monoclinic KTlI₂ (C2/m, no. 12)
functional: DFT-r2SCAN
enthalpy of formation: -1.20 eV atom⁻¹

YbPtF6 (R-3)
functional: DFT-r2SCAN
enthalpy of formation: -2.66 eV atom⁻¹

tetragonal Mn₂Ni₂Ga (I4/mmm, no. 139)
functional: r²SCAN+rVV10
enthalpy of formation: -0.29 eV atom⁻¹

monoclinic Na₂Pb₂O₅ (C2/m, no. 12)
functional: DFT-r2SCAN
enthalpy of formation: -1.28 eV atom⁻¹

hexagonal bismuth(III) fluoride (P6₃/mmc, no. 194)
functional: DFT-r2SCAN
enthalpy of formation: -2.57 eV atom⁻¹
lab value: BiF3 (phase not stated): formation enthalpy -900 kJ/mol (298 K)

LiCrGeO4 (P4122)
functional: r²SCAN+U
enthalpy of formation: -2.25 eV atom⁻¹

rhombohedral Zr₂Cl (R3̄m, no. 166)
functional: r²SCAN+rVV10
enthalpy of formation: -1.01 eV atom⁻¹

PaB12 (Fm-3m)
functional: DFT-r2SCAN
enthalpy of formation: -0.30 eV atom⁻¹

tetragonal LiMg₄Ni₃O₈ (P4/mmm, no. 123)
functional: DFT-r2SCAN
enthalpy of formation: -2.15 eV atom⁻¹

monoclinic YSb₃F₁₂ (Cm, no. 8)
functional: r²SCAN+D3
enthalpy of formation: -2.94 eV atom⁻¹

Cs3CoFeO5 (C2221)
functional: r²SCAN+U
enthalpy of formation: -1.50 eV atom⁻¹

monoclinic Hg₄CdO₅ (C2, no. 5)
functional: HSE06+D3
enthalpy of formation: -0.44 eV atom⁻¹

As8S14 (P-1)
functional: r²SCAN+D4
enthalpy of formation: -0.03 eV atom⁻¹

hexagonal LiMn₂N₂ (P6₃/mmc, no. 194)
functional: DFT-r2SCAN
enthalpy of formation: -0.37 eV atom⁻¹

ZrNi4Hg (F-43m)
functional: DFT-r2SCAN
enthalpy of formation: -0.32 eV atom⁻¹

cubic MgZr₂Tl (Fm3̄m, no. 225)
functional: DFT-r2SCAN
enthalpy of formation: 0.00 eV atom⁻¹

tetragonal Pd₅Ag₂ZnSn₂ (I4/m, no. 87)
functional: DFT-r2SCAN
enthalpy of formation: -0.41 eV atom⁻¹

monoclinic Cs₄Ni₂Ti₂O₉ (C2, no. 5)
functional: r²SCAN+U
enthalpy of formation: -1.99 eV atom⁻¹

Cs2ZrF6 (Fm-3m)
functional: r²SCAN0
enthalpy of formation: -3.74 eV atom⁻¹

orthorhombic YbSbO₄ (Pnc2, no. 30)
functional: DFT-HSE06
enthalpy of formation: -2.27 eV atom⁻¹

MnNiAs2 (P-3m1)
functional: DFT-r2SCAN
enthalpy of formation: -0.35 eV atom⁻¹

trigonal Na₂LiAl(BO₃)₂ (P3̄m1, no. 164)
functional: DFT-r2SCAN
enthalpy of formation: -2.56 eV atom⁻¹

hexagonal Hf₉Os₃PtSi (P6₃/mmc, no. 194)
functional: DFT-r2SCAN
enthalpy of formation: -0.61 eV atom⁻¹

orthorhombic MgB₂C₂ (Pbcn, no. 60)
functional: DFT-PBE
enthalpy of formation: -0.13 eV atom⁻¹